Within WC, Li4Si3GeO10 (P1) (remark: doubtful: it includes the strain energy of another functional's geometry) is found to have an alloy formation enthalpy from the Ccc2 parent compounds Li2Si2O5 and Li2Ge2O5 of 4.404 meV atom⁻¹.